DFT results

* Ba2AuTe2F2 [P-4m2, no. 115], iodine-on-tellurium substitution (I_{Te}), 1 out of 8: DFT-r2SCAN density of states within about 0.4 eV of the Fermi level 0.366 states/eV per atom
* 1T-NbSe2: PBEsol+DMFT largest lasting moment of a d shell in the paramagnet 0.167 μB, largest instantaneous moment of a d shell 1.708 μB
* CuHgInTe3 [Cm], (010) surface, 11.1 Å film: WC electron affinity 4.18 eV
* Ir4CoAl5 [P4/mmm]: DFT-r2SCAN density of states within about 0.2 eV of the Fermi level 0.167 states/eV per atom, spin polarisation near the Fermi level 39.37 %, largest spin moment on one atom 0.794 μB
* LaAl2Ge2, (11-20) slab, with a thickness of about 8 Å: DFT-PBEsol lattice constant a 6.935 Å, lattice constant b 7.431 Å, mean distance to the nearest neighbour 2.634 Å, height between the outermost atoms 6.749 Å
* FePt3 [I4/mmm], (100) surface, 3.9 Å film: DFT-PBEsol theoretical band gap 0.00 eV
* ordered Cd0.75Zn0.25S0.75Te0.25 [Pm, no. 6]: PET-MAD-S 1.6 (machine-learned potential) shear modulus (Hill average) 16.43 GPa, Young's modulus (Hill average) 44.91 GPa, Poisson's ratio (Hill average) 0.367, longitudinal speed of sound in a polycrystal 3.954 km/s, transverse speed of sound in a polycrystal 1.814 km/s, elastic Debye temperature 205.3 K
* ScTeSe [Cmcm]: SOGGA density of states within about 0.2 eV of the Fermi level 0.293 states/eV per atom
* Al2Se5 [C2/m, no. 12], atomically thin sheet, layer count 2: N12-SX theoretical band gap 2.35 eV
* Nb2CSe2, phosphorus-on-carbon substitution (P_{C}) in a sheet, 1 out of 9: DFT (LDA) (remark: doubtful: it includes the strain energy of another functional's geometry) substitution energy 0.26 eV
* Sc3SiSe (1 0 0) surface [P21/m, no. 11], t_film = 14.9 Å: DFT (LDA) work function 3.30 eV
* TlAuSe [C2/m, no. 12], chlorine-on-selenium substitution (Cl_{Se}), 1 out of 12: DFT-PBEsol (remark: doubtful: the average over energy may be far from the value at the Fermi level itself, and can even change the other way) density of states within about 0.4 eV of the Fermi level 0.113 states/eV per atom
* Bi2TiO5 [Cmc21, no. 36], phosphorus-on-oxygen substitution (P_{O}) (1-fold site), 1 out of 20: GAM net spin moment of the cell 0.999 μB, largest spin moment on one atom 0.374 μB
* ZrPd5Ga [P4/mmm, no. 123], neutral missing zirconium atom (V_{Zr}), 28-atom host supercell: DFT-r2SCAN mean outward shift of the defect site's first shell of neighbours -0.035 Å, largest shift of a host atom 0.055 Å
* RbLuO2 [P63/mmc, no. 194], neutral missing lutetium atom (V_{Lu}), 32-atom simulation cell, with respect to the elemental phases: DFT-r2SCAN formation energy 13.15 eV
* Ga14Se7BiTe13 [P1, no. 1]: DFT-HSE06 theoretical widest gap near the Fermi level 1.587 eV, theoretical gap between filled and empty levels 0.000 eV